Computed values

We ran r2SCAN, from the optical spectrum on hexagonal Ti2HfScN4 (P63/mmc, #194) and found that its Drude plasma frequency is 3.73 eV.
When ZrCl3 (R-3c) is calculated with r2SCAN, from the optical spectrum, the Drude plasma frequency is 2.72 eV.
We ran r2SCAN, from the optical spectrum on Rh5Cd2In37 (P422) (wavelength: 633, thickness: 10) and found that its Drude plasma frequency is 2.75 eV.
We ran r2SCAN, from the optical spectrum on Ta3Ga (Pm-3n) (wavelength: 633, thickness: 10) and found that its Drude plasma frequency is 4.86 eV.
When rhombohedral ZnBN (R-3m, #166) is calculated with r2SCAN+rVV10, from the optical spectrum, the Drude plasma frequency is 4.99 eV.
When orthorhombic BaTlO3 (Imma, #74) is calculated with r2SCAN, from the optical spectrum, the Drude plasma frequency is 3.15 eV.
When monoclinic Nb7AcBa2O17 (P2/m, #10) (wavelength: 555, thickness: 200) is calculated with r2SCAN, from the optical spectrum, the Drude plasma frequency is 2.26 eV.
We ran r2SCAN+rVV10, from the optical spectrum on BaPoI (P4/nmm) and found that its Drude plasma frequency is 4.56 eV.
We ran r2SCAN, from the optical spectrum on tetragonal AgBa2LiPo4 (P-4m2, #115) and found that its Drude plasma frequency is 4.24 eV.
We ran r2SCAN, from the optical spectrum on cubic AlCo2Sc (Fm-3m, #225) and found that its Drude plasma frequency is 3.23 eV.
When hexagonal CuLuSi (P63/mmc, #194) is calculated with r2SCAN, from the optical spectrum, the Drude plasma frequency is 3.30 eV.
When monoclinic NbHfS4 (P2/m, #10) (wavelength: 633, thickness: 10) is calculated with r2SCAN, from the optical spectrum, the Drude plasma frequency is 3.13 eV.